DFT results

[B2GP-PLYP-D3(BJ)//ωB97X-D3(BJ)] reaction CrF5(g) + e⁻ → CrF4(g) + F⁻(g) (remark: not checked against measurements): 0 K thermochemical threshold energy = -1.79 eV
[transition-state theory on r2SCAN+rVV10 (no better than guessing on published processes)] bare TiN(100) versus amorphous SiO2 with 4.1 OH per nm², initial uptake of (2,4-dimethylpentadienyl)(ethylcyclopentadienyl)ruthenium after the inhibitor acetic acid (100 Pa; a layer with a one-molecule gap in each cell wherever it stays), precursor at 10 Pa (remark: this method missed its lab check on sticking probabilities; first steps on ideal surfaces, not a film's selectivity; one patch of a glass that a learned potential made; the slab has a lower form; this approach missed its lab check on selectivity; uptake on SiO2 may be too low; uptake on TiN(100) is rough): log10(rate on TiN(100) / rate on SiO2) at 150 °C = -17.3, log10(rate on TiN(100) / rate on SiO2) at 250 °C = -14.0
[ωB97M-V//ωB97X-D3(BJ)] gaseous TaF2(OH), name: difluoro(hydroxo)tantalum (remark: not checked against measurements): ionization energy without geometry relaxation = 7.68 eV, adiabatic ionization energy = 7.58 eV, electron affinity (adiabatic) = 0.42 eV
[GGA-PBEsol] Ir (Fm-3m, No. 225), Ga on Ir's site at the 1/2⟨110⟩ 60° dislocation, b = 1/2⟨110⟩, line direction ⟨110⟩, slip plane (111), defect spacing of 8.1 Å along the line: shortest interatomic distance to Ga in the bulk crystal = 2.7 Å, net charge on the gallium atom from Löwdin population analysis, in the bulk = -0.76 e